When electrons as charge carriers in AgCd₂GaS₄ (Pmn2₁, No. 31) is calculated with r2SCAN + spin-orbit coupling, the Seebeck coefficient at 900 K (doping 1e+18 per cm³) is -416 μV/K, the Seebeck coefficient at 900 K (doping 1e+19 per cm³) is -226 μV/K and the Seebeck coefficient at 900 K (doping 1e+20 per cm³) is -82 μV/K.